Calculations on Mg2GaAl3O8 [R3m] with DFT-HSE06 yield a formation energy per atom of -2.92 eV atom⁻¹.
With DFT-r2SCAN, we obtain for Ru3PtPdNi7 [Fmmm] a formation energy per atom of 0.19 eV atom⁻¹.
With DFT-HSE06, we obtain for Ca2RhPt3 intermetallic [R-3m, rhombohedral] a formation energy per atom of -0.91 eV atom⁻¹.
Calculations on Ta2W3Ru4 intermetallic [P-3m1, trigonal] with RPA@r²SCAN (remark: doubtful: it includes the strain energy of another functional's geometry) yield a formation energy per atom of 0.03 eV atom⁻¹.
With PET-OMAD-S (machine-learned potential), we obtain for SSe2Zn3 [Pm, monoclinic] a formation energy per atom of -0.72 eV atom⁻¹.
With DFT-HSE06, we obtain for Hg2SSnTe2 [P-3m1, trigonal] (remark: doubtful: it includes the strain energy of another functional's geometry) a formation energy per atom of -0.09 eV atom⁻¹.
With PET-OMat-S (machine-learned potential), we obtain for CoSn2 intermetallic [Fddd, orthorhombic] a formation energy per atom of -0.06 eV atom⁻¹.
Calculations on TaW2 intermetallic [Fd-3m, cubic] with MACE-MPA-0 (machine-learned potential) yield a formation energy per atom of 0.02 eV atom⁻¹.